Computed values

When F on O's site in amorphous In-Ga-Zn oxide (In:Ga:Zn = 1:1:2) is calculated with DD-PBE0 (remark: a learned potential made the glass; not checked against measurements), the standard deviation over sites of the Fermi level, counted upwards from the conduction band minimum, at which the ion takes two electrons and parts into a neutral O vacancy and a distant ion (charge +1) is 0.22 eV. We ran HSE on Cl on O's site in amorphous Ga-Zn oxide (Ga:Zn = 1:1) (remark: a learned potential made the glass; not checked against measurements) and found that its standard deviation over sites of the Fermi level, counted upwards from the conduction band minimum, at which the ion takes two electrons and parts into a neutral O vacancy and a distant ion (charge +1) is 0.38 eV.